1. RuZrPo(100) slab (space group F-43m): r²SCAN (remark: may be polar) surface energy γ 1.70 J m-2
2. SbO(PO4) (space group C2/c), (11-2) surface: r2SCAN+rVV10 surface energy γ 1.29 J m-2
3. SrIF (space group R-3m), (0001) surface: r2SCAN+rVV10 surface energy γ 0.09 J m-2
4. KCuTiS3 (space group Cmcm), (152) surface: r²SCAN surface energy γ 0.39 J m-2
5. Tl2SiF6 (thallium hexafluorosilicate) (space group R-3m), (10-11) surface: r²SCAN surface energy γ 0.15 J m-2
6. Zr2CaO2(01-15) slab (space group R-3m): r²SCAN surface energy γ 1.33 J m-2
7. LiCa7Cu8O16 (space group Cm), (001) surface: r²SCAN surface energy γ 1.22 J m-2
8. MgWN2 (space group R3m), (0001) surface: r²SCAN (remark: may be polar) surface energy γ 2.68 J m-2
9. Ga3Mg2Ag2NaS8(110) slab (space group P2): r²SCAN surface energy γ 0.55 J m-2
10. CdMgAgTlSe4(010) slab (space group P222_1): r²SCAN surface energy γ 0.30 J m-2
11. Sn2Cu3La3Se2(110) slab (space group I2_13): r²SCAN surface energy γ 0.89 J m-2
12. Cs2HfW3O12 (space group P4332), (110) surface: r²SCAN (remark: perhaps lowered by a distortion) surface energy γ 0.84 J m-2
13. ordered Cd0.5Zn0.5O(120) slab (space group Pna2_1): r²SCAN surface energy γ 0.99 J m-2
14. SnPbK2Cl6(10-1) slab (space group P2_1/c): r2SCAN+rVV10 surface energy γ 0.26 J m-2
15. Al3CuO6(100) slab (space group Cm): r2SCAN+U (remark: may be polar) surface energy γ 0.84 J m-2
16. Hf2Sc2SrN5(201) slab (space group C2/m): r²SCAN surface energy γ 1.20 J m-2
17. Be4Cu6ThY(11-21) slab (space group P6/mmm): r²SCAN surface energy γ 1.82 J m-2
18. InGa3Ge2S2 (space group P2221), (011) surface: r²SCAN surface energy γ 0.62 J m-2
19. PtRh3Ge4(011) slab (space group Pm): r²SCAN surface energy γ 1.35 J m-2
20. BiRu4Sc3(411) slab (space group Im-3m): r2SCAN+rVV10 surface energy γ 2.32 J m-2
21. AlSF(102) slab (space group P4_2/mmc): GGA-PBEsol surface energy γ 0.80 J m-2
22. WAlC2 (space group P63/mmc), (20-23) surface: r²SCAN surface energy γ 1.76 J m-2
23. TiAlLaBaO6(010) slab (space group Pmmm): r²SCAN surface energy γ 1.39 J m-2
24. SiTe2 (silicon ditelluride) (space group I2_13), (100) surface: r2SCAN+rVV10 surface energy γ 0.34 J m-2